Computed values

An oxygen vacancy defect in cubic Sn6SiO8 (F-43m) (16e Wyckoff site, (x, y, z) = (0.9, 0.9, 0.9)) was studied in r2SCAN with HSE06 band edges (remark: further charges may be stable; The perfect crystal gains by a distortion that a defect or a carrier set off in another calculation, so it is probably unstable at 0 K, and these numbers are for the undistorted form), where its transition level above valence band (+2/+1) equals 0.68 eV, its transition level below conduction band (+2/+1) equals 1.52 eV, its transition level above valence band (+1/0) equals 0.79 eV, its transition level below conduction band (+1/0) equals 1.41 eV, its transition level above valence band (0/-2) equals 1.94 eV and its transition level below conduction band (0/-2) equals 0.27 eV.

The (110) surface of Mn (P4132) (ending in half a plane of Mn over Mn) was studied in DFT (r2SCAN), where its tensile surface stress averaged over directions equals 0.3 N/m.

The (110) surface of Hf3Ga2Sb (Pbcm) (ending in Sb over Hf) was studied in DFT (r2SCAN), where its surface energy equals 1.66 J/m2.

Within DFT (r2SCAN), a (1 0 0)-oriented surface of monoclinic NiCr2Se4 (nickel chromium selenide) (C2/m) (a half-occupied layer of Ni termination above Se) is found to have a tensile surface stress averaged over directions of 0.4 N/m.